Relaxed structures from a DFT study of B on Si's site at the C core of the 90° Shockley partial in SiC (F-43m)

They can include metastable forms and reference structures, such as a clean host or a free molecule. Learned potentials proposed many of the starting structures, and made any amorphous part.

The defect in the dipole's cell (BC288Si287, charge -1), relaxed in r2SCAN:
576
Lattice="15.0888 -15.1411 0.0158 16.9147 15.1411 -0.0209 0 0 12.3218" pbc="T T T"
Si 17.455 -12.285 0.012
C 12.05 -10.418 0.011
Si 13.831 -9.781 0.011
C 8.442 -7.885 0.017
C 13.822 -7.884 0.007
Si 15.608 -7.254 0.006
C 15.647 -5.363 0.005
C 20.929 -5.38 0.005
Si 22.701 -4.778 0.023
Si 6.6 -4.696 0.012
Si 17.437 -4.731 0.003
C 22.752 -2.901 0.021
C 27.841 -2.913 0.012
C 6.524 -2.804 0.006
C 17.545 -2.844 0.001
Si 2.872 -2.196 0.012
Si 14.038 -2.197 0.002
C 2.613 -0.308 0.033
C 14.298 -0.313 0.003
Si 0.805 0.321 0.006
Si 6.049 0.361 0.017
C 16.279 2.212 -0.003
C 27.262 2.153 0.007
Si 18.084 2.841 -0.006
Si 29.032 2.824 -0.004
Si 12.825 2.899 -0.001
C 18.153 4.734 0
C 23.548 4.672 0.031
C 12.867 4.765 0.005
Si 25.346 5.32 0.008
Si 14.63 5.378 0.002
Si 19.953 5.352 0.004
C 9.339 7.242 -0.003
C 14.635 7.256 0.006
C 19.966 7.253 0.002
Si 11.103 7.856 0.019
Si 16.4 7.888 0
Si 21.757 7.884 0.008
C 11.08 9.716 0.048
C 16.362 9.775 -0.003
C 21.731 9.788 -0.003
Si 12.823 10.361 0.008
Si 18.126 10.409 -0.007
C 18.029 12.298 -0.014
Si 14.464 12.909 -0.014
Si 10.916 0.501 0.138
Si 23.547 2.725 0.087
Si 24.51 -2.287 0.19
C 24.98 -0.442 0.694
Si 8.814 0.505 1.165
C 26.553 -0.478 1.334
C 9.411 -2.733 1.449
C 13.049 -12.936 1.548
C 14.736 -10.406 1.549
C 20.03 -10.367 1.53
Si 16.504 -9.771 1.548
C 11.127 -7.893 1.547
C 16.492 -7.883 1.545
C 21.776 -7.881 1.537
Si 12.927 -7.258 1.548
Si 23.546 -7.289 1.55
Si 18.264 -7.247 1.544
C 12.967 -5.354 1.547
C 18.298 -5.365 1.543
C 7.55 -5.298 1.548
Si 9.367 -4.663 1.508
Si 14.774 -4.729 1.546
Si 20.077 -4.741 1.545
C 20.168 -2.857 1.538
C 14.883 -2.836 1.547
Si 11.341 -2.151 1.526
Si 16.705 -2.202 1.539
C 16.945 -0.317 1.526
C 22.294 -0.344 1.484
Si 18.781 0.311 1.5
Si 30.165 0.31 1.515
C 3.259 2.229 1.534
C 13.648 2.22 1.54
C 18.962 2.201 1.526
C 8.448 2.319 1.465
Si 20.801 2.8 1.533
Si 4.981 2.904 1.517
Si 10.2 2.948 1.524
Si 15.427 2.85 1.54
C 26.233 4.647 1.539
C 15.495 4.737 1.542
C 20.846 4.709 1.541
C 10.219 4.796 1.538
Si 6.696 5.404 1.507
Si 11.989 5.383 1.544
Si 17.276 5.368 1.54
C 22.667 7.249 1.55
C 17.29 7.26 1.541
Si 13.746 7.875 1.547
Si 19.071 7.89 1.54
C 13.712 9.75 1.549
C 19.04 9.787 1.536
Si 15.46 10.396 1.537
Si 20.82 10.429 1.536
C 15.369 12.28 1.526
Si 17.105 12.93 1.525
C 16.883 14.821 1.52
Si 14.808 -12.297 1.551
Si 11.119 -9.818 1.553
Si 7.544 -7.236 1.56
C 23.542 -5.444 1.558
Si 25.289 -4.826 1.624
C 3.823 -2.814 1.556
Si 26.95 -2.314 1.557
Si 21.954 -2.233 1.552
Si 5.609 -2.145 1.569
C 5.335 -0.257 1.614
C 11.759 -0.299 1.589
Si 3.477 0.343 1.565
Si 13.504 0.329 1.558
C 24.353 1.998 1.644
Si 26.225 2.68 1.553
Si 22.659 5.316 1.569
C 11.988 7.244 1.556
C 25.259 -2.991 1.715
B 23.9 0.212 1.768
C 9.093 -0.276 2.893
Si 8.601 -2.104 3.021
C 19.58 -0.33 3.047
C 29.274 -0.336 3.014
Si 21.41 0.275 2.99
Si 27.382 0.261 2.962
Si 7.577 2.948 3.014
C 7.579 4.802 3.042
C 15.713 -12.926 3.09
Si 17.461 -12.286 3.093
C 12.047 -10.425 3.089
C 17.394 -10.402 3.087
Si 13.829 -9.785 3.088
Si 19.149 -9.759 3.081
C 8.441 -7.89 3.096
C 13.823 -7.888 3.086
C 19.133 -7.887 3.082
Si 15.608 -7.256 3.085
Si 20.897 -7.269 3.079
Si 10.234 -7.236 3.084
C 15.649 -5.365 3.084
C 20.907 -5.413 3.084
C 10.257 -5.304 3.071
Si 22.673 -4.833 3.09
Si 12.081 -4.705 3.087
Si 17.437 -4.731 3.082
Si 6.652 -4.64 3.094
C 22.683 -3.013 3.085
C 27.844 -2.901 3.101
C 12.167 -2.806 3.096
C 17.545 -2.845 3.078
C 6.645 -2.669 3.092
Si 2.864 -2.199 3.09
Si 14.029 -2.191 3.09
Si 19.343 -2.214 3.073
C 2.621 -0.307 3.088
C 14.301 -0.307 3.111
Si 0.818 0.322 3.072
Si 10.866 0.347 3.091
Si 16.113 0.324 3.084
C 11.015 2.238 3.059
C 16.286 2.213 3.077
C 21.657 2.16 3.094
C 27.237 2.159 3.066
C 5.821 2.351 3.068
Si 18.091 2.84 3.071
Si 29.02 2.813 3.06
Si 12.79 2.855 3.075
C 12.846 4.736 3.083
C 18.159 4.735 3.077
C 23.548 4.656 3.122
Si 25.345 5.312 3.083
Si 9.342 5.402 3.073
Si 14.619 5.364 3.081
Si 19.959 5.355 3.081
C 14.628 7.245 3.085
C 9.337 7.253 3.082
C 19.977 7.264 3.08
Si 11.106 7.852 3.101
Si 16.395 7.883 3.081
Si 21.773 7.9 3.084
C 11.089 9.701 3.127
C 16.358 9.77 3.077
C 21.762 9.828 3.076
Si 12.822 10.364 3.093
Si 18.122 10.406 3.074
C 18.024 12.296 3.066
Si 14.459 12.919 3.057
Si 6.012 0.501 3.216
Si 23.539 2.692 3.155
Si 24.355 -2.301 3.256
C 23.859 -0.504 3.679
Si 8.106 0.51 4.25
C 22.326 -0.496 4.399
C 8.437 2.32 4.549
C 13.034 -12.939 4.623
Si 14.803 -12.302 4.628
C 14.732 -10.41 4.629
C 20.029 -10.364 4.63
Si 11.145 -9.785 4.629
Si 16.501 -9.774 4.627
C 11.14 -7.874 4.623
C 16.489 -7.887 4.626
C 21.778 -7.879 4.62
Si 18.26 -7.253 4.622
Si 23.547 -7.278 4.636
Si 7.543 -7.238 4.635
Si 12.934 -7.25 4.625
C 12.973 -5.352 4.622
C 18.29 -5.375 4.623
C 23.544 -5.427 4.643
C 7.55 -5.302 4.633
Si 20.065 -4.761 4.621
Si 9.365 -4.665 4.623
Si 14.778 -4.729 4.623
C 20.143 -2.89 4.619
C 3.806 -2.832 4.624
C 14.89 -2.84 4.623
C 9.403 -2.735 4.619
Si 21.919 -2.316 4.604
Si 26.954 -2.269 4.632
Si 16.708 -2.203 4.618
Si 5.574 -2.146 4.629
C 26.735 -0.382 4.552
C 16.951 -0.318 4.616
Si 3.415 0.334 4.648
Si 13.441 0.34 4.646
Si 18.765 0.314 4.592
Si 30.145 0.308 4.572
C 3.252 2.229 4.623
C 13.637 2.222 4.62
C 18.951 2.206 4.615
Si 15.425 2.847 4.616
Si 20.782 2.815 4.614
Si 26.332 2.799 4.635
Si 4.977 2.91 4.62
Si 10.194 2.902 4.598
C 15.493 4.735 4.621
C 20.84 4.719 4.625
C 26.278 4.708 4.622
C 10.214 4.767 4.608
Si 22.653 5.325 4.639
Si 6.698 5.402 4.593
Si 11.983 5.372 4.625
Si 17.276 5.364 4.618
C 11.985 7.237 4.638
C 17.289 7.256 4.62
C 22.666 7.253 4.628
Si 13.746 7.87 4.627
Si 19.07 7.885 4.619
C 13.714 9.743 4.628
C 19.036 9.78 4.614
Si 15.459 10.398 4.616
Si 20.814 10.42 4.614
C 15.367 12.286 4.604
Si 17.106 12.932 4.603
C 16.886 14.824 4.586
Si 25.298 -4.815 4.68
C 25.275 -2.97 4.732
Si 11.298 -2.154 4.651
C 5.161 -0.283 4.683
C 11.577 -0.269 4.694
C 24.556 2.136 4.737
Si 24.972 0.251 4.917
C 7.825 -0.284 5.961
Si 21.528 0.257 6.034
Si 19.346 -2.218 6.149
Si 8.319 -2.138 6.093
C 19.641 -0.337 6.1
C 29.357 -0.339 6.13
Si 16.103 0.323 6.148
Si 27.557 0.263 6.083
C 21.692 2.158 6.135
C 5.873 2.256 6.145
Si 7.587 2.935 6.102
C 7.578 4.79 6.128
Si 9.343 5.389 6.147
C 18.028 12.298 6.148
Si 14.465 12.909 6.145
C 15.706 -12.927 6.172
Si 17.455 -12.285 6.173
C 12.053 -10.415 6.172
C 17.393 -10.398 6.168
Si 13.834 -9.779 6.171
Si 19.146 -9.742 6.163
C 8.443 -7.882 6.177
C 13.823 -7.883 6.168
C 19.137 -7.869 6.163
Si 15.608 -7.254 6.166
Si 20.907 -7.252 6.161
Si 10.24 -7.242 6.164
C 15.647 -5.363 6.166
C 20.928 -5.38 6.166
C 10.273 -5.328 6.151
Si 22.702 -4.781 6.181
Si 6.601 -4.697 6.172
Si 12.092 -4.716 6.162
Si 17.436 -4.732 6.163
C 22.754 -2.899 6.183
C 27.843 -2.916 6.17
C 6.524 -2.804 6.167
C 12.197 -2.823 6.161
C 17.543 -2.844 6.16
Si 2.872 -2.196 6.173
Si 14.038 -2.197 6.162
C 2.612 -0.309 6.195
C 14.299 -0.313 6.162
Si 0.805 0.321 6.167
Si 6.049 0.361 6.178
C 16.28 2.212 6.157
C 27.266 2.159 6.168
C 11.071 2.346 6.153
Si 18.084 2.841 6.152
Si 23.548 2.75 6.218
Si 29.038 2.827 6.156
Si 12.825 2.899 6.16
C 18.154 4.733 6.16
C 23.55 4.68 6.188
C 12.866 4.765 6.166
Si 25.351 5.327 6.164
Si 14.629 5.379 6.163
Si 19.953 5.352 6.163
C 9.339 7.242 6.157
C 14.635 7.256 6.167
C 19.967 7.253 6.162
Si 11.102 7.856 6.179
Si 16.399 7.888 6.161
Si 21.758 7.883 6.165
C 11.079 9.717 6.207
C 16.361 9.775 6.158
C 21.731 9.788 6.157
Si 12.824 10.358 6.167
Si 18.125 10.409 6.154
Si 24.524 -2.317 6.323
Si 10.916 0.501 6.299
C 25.053 -0.498 6.76
Si 8.814 0.505 7.326
C 26.586 -0.492 7.482
C 9.411 -2.732 7.609
C 22.175 -0.379 7.647
C 8.448 2.319 7.626
C 13.049 -12.935 7.71
Si 14.81 -12.297 7.713
C 14.737 -10.406 7.71
C 20.03 -10.367 7.691
Si 11.129 -9.806 7.713
Si 16.504 -9.772 7.709
C 11.13 -7.886 7.708
C 16.491 -7.885 7.706
C 21.775 -7.882 7.698
Si 12.929 -7.254 7.709
Si 23.546 -7.29 7.71
Si 7.545 -7.233 7.72
Si 18.262 -7.249 7.704
C 12.968 -5.352 7.708
C 18.294 -5.369 7.704
C 23.541 -5.445 7.719
C 7.55 -5.297 7.708
Si 20.07 -4.75 7.705
Si 9.368 -4.662 7.669
Si 14.774 -4.729 7.707
C 20.153 -2.868 7.699
C 3.823 -2.814 7.717
C 14.882 -2.836 7.708
Si 21.93 -2.268 7.712
Si 26.96 -2.327 7.718
Si 11.341 -2.151 7.687
Si 16.702 -2.203 7.699
Si 5.609 -2.145 7.729
C 11.76 -0.299 7.75
C 16.941 -0.318 7.686
Si 3.477 0.343 7.726
Si 13.505 0.329 7.719
Si 18.77 0.311 7.656
Si 30.164 0.311 7.677
C 3.259 2.228 7.695
C 13.648 2.22 7.701
C 18.962 2.2 7.687
Si 26.265 2.724 7.713
Si 15.428 2.849 7.7
Si 20.8 2.802 7.691
Si 4.981 2.904 7.678
Si 10.2 2.948 7.685
C 15.495 4.737 7.702
C 20.847 4.709 7.702
C 26.243 4.667 7.701
C 10.219 4.796 7.699
Si 22.656 5.325 7.726
Si 6.696 5.403 7.668
Si 11.988 5.383 7.705
Si 17.276 5.367 7.701
C 11.987 7.245 7.718
C 17.29 7.259 7.702
C 22.668 7.252 7.709
Si 13.746 7.875 7.708
Si 19.072 7.89 7.701
C 13.711 9.751 7.711
C 19.04 9.787 7.697
Si 15.459 10.396 7.699
Si 20.82 10.429 7.696
C 15.367 12.281 7.688
Si 17.105 12.93 7.686
C 16.882 14.821 7.683
Si 25.29 -4.833 7.786
C 5.334 -0.257 7.775
C 24.384 2.109 7.815
C 25.26 -2.993 7.875
Si 23.925 0.231 8.029
C 9.093 -0.276 9.054
Si 27.384 0.262 9.137
C 17.394 -10.403 9.248
Si 13.831 -9.784 9.249
Si 19.148 -9.76 9.242
C 13.823 -7.888 9.247
C 19.132 -7.888 9.243
Si 15.608 -7.256 9.246
Si 20.896 -7.271 9.241
Si 10.236 -7.233 9.246
C 15.647 -5.366 9.245
C 20.904 -5.416 9.245
C 10.258 -5.302 9.232
Si 12.082 -4.704 9.248
Si 17.434 -4.734 9.244
C 22.677 -3.017 9.25
C 17.538 -2.847 9.24
Si 19.331 -2.222 9.237
Si 8.602 -2.104 9.182
C 2.62 -0.307 9.25
C 19.551 -0.334 9.216
C 29.269 -0.336 9.178
Si 0.817 0.322 9.234
Si 16.113 0.323 9.247
Si 21.347 0.269 9.178
C 11.015 2.238 9.22
C 16.287 2.212 9.238
C 27.239 2.162 9.229
C 5.821 2.351 9.229
Si 18.091 2.839 9.233
Si 29.026 2.816 9.224
Si 7.577 2.948 9.175
Si 12.791 2.855 9.236
C 12.846 4.736 9.244
C 18.16 4.735 9.238
C 7.579 4.802 9.203
Si 25.351 5.324 9.249
Si 9.342 5.401 9.234
Si 14.619 5.364 9.242
Si 19.959 5.356 9.242
C 14.628 7.245 9.246
C 9.337 7.253 9.243
C 19.977 7.264 9.24
Si 16.395 7.883 9.242
Si 21.773 7.902 9.246
C 16.358 9.77 9.239
C 21.762 9.828 9.237
Si 18.122 10.406 9.235
C 18.023 12.296 9.227
Si 14.458 12.918 9.22
C 15.713 -12.927 9.252
Si 17.461 -12.287 9.254
C 12.048 -10.423 9.251
C 8.442 -7.884 9.257
Si 22.671 -4.841 9.253
Si 6.652 -4.639 9.255
C 27.843 -2.901 9.267
C 12.167 -2.805 9.257
C 6.646 -2.669 9.253
Si 2.864 -2.199 9.251
Si 14.029 -2.191 9.251
C 14.301 -0.307 9.272
Si 10.867 0.347 9.252
C 21.659 2.158 9.255
Si 23.535 2.753 9.349
C 23.545 4.681 9.288
Si 11.105 7.852 9.264
C 11.087 9.703 9.293
Si 12.822 10.362 9.257
Si 24.358 -2.341 9.432
Si 6.012 0.501 9.377
C 23.846 -0.509 9.898
Si 8.106 0.51 10.411
C 22.309 -0.499 10.562
C 26.715 -0.382 10.725
Si 30.141 0.308 10.738
C 8.438 2.32 10.71
C 16.883 14.824 10.748
C 13.034 -12.939 10.786
Si 14.803 -12.303 10.791
C 14.732 -10.41 10.791
C 20.029 -10.364 10.791
Si 11.145 -9.785 10.792
Si 16.501 -9.775 10.789
C 11.139 -7.874 10.785
C 16.488 -7.888 10.787
C 21.777 -7.88 10.782
Si 18.259 -7.254 10.784
Si 23.547 -7.279 10.799
Si 7.543 -7.236 10.799
Si 12.934 -7.25 10.786
C 12.973 -5.352 10.783
C 18.288 -5.375 10.784
C 23.543 -5.427 10.806
C 7.55 -5.302 10.794
Si 20.063 -4.763 10.784
Si 25.297 -4.815 10.85
Si 9.365 -4.665 10.785
Si 14.778 -4.729 10.785
C 20.138 -2.892 10.78
C 3.806 -2.832 10.785
C 14.889 -2.841 10.785
C 9.403 -2.735 10.78
Si 21.911 -2.324 10.774
Si 26.951 -2.268 10.8
Si 11.298 -2.154 10.812
Si 16.706 -2.203 10.783
Si 5.574 -2.146 10.79
C 5.161 -0.283 10.844
C 16.948 -0.318 10.783
Si 3.416 0.334 10.809
Si 13.441 0.34 10.808
Si 18.758 0.314 10.769
C 3.252 2.229 10.784
C 13.637 2.222 10.781
C 18.95 2.205 10.777
Si 15.425 2.846 10.777
Si 20.779 2.816 10.783
Si 26.33 2.8 10.802
Si 4.977 2.91 10.781
Si 10.194 2.902 10.759
C 15.493 4.735 10.781
C 20.839 4.72 10.786
C 26.277 4.709 10.784
C 10.215 4.767 10.769
Si 22.65 5.332 10.814
Si 6.698 5.402 10.754
Si 11.983 5.372 10.786
Si 17.276 5.364 10.779
C 11.986 7.237 10.799
C 17.289 7.256 10.781
C 22.665 7.256 10.792
Si 13.746 7.87 10.788
Si 19.07 7.885 10.781
C 13.714 9.743 10.79
C 19.036 9.78 10.775
Si 15.459 10.397 10.778
Si 20.814 10.42 10.775
C 15.366 12.286 10.766
Si 17.105 12.932 10.765
C 25.271 -2.964 10.911
C 11.577 -0.269 10.855
C 24.55 2.143 10.901
Si 24.964 0.259 11.16
C 7.825 -0.284 12.122
Si 21.556 0.262 12.228
C 15.706 -12.927 12.333
C 17.393 -10.398 12.33
Si 19.146 -9.742 12.324
C 19.137 -7.869 12.324
Si 20.907 -7.251 12.323
Si 10.239 -7.245 12.326
C 10.272 -5.329 12.312
Si 12.091 -4.716 12.323
C 12.197 -2.824 12.322
Si 19.35 -2.215 12.316
Si 8.319 -2.138 12.254
C 19.654 -0.337 12.268
C 29.349 -0.34 12.294
Si 16.101 0.323 12.314
Si 27.542 0.259 12.258
C 21.687 2.161 12.294
C 5.873 2.256 12.306
C 11.071 2.346 12.314
Si 7.587 2.935 12.263
C 7.578 4.79 12.289
Si 9.344 5.389 12.308
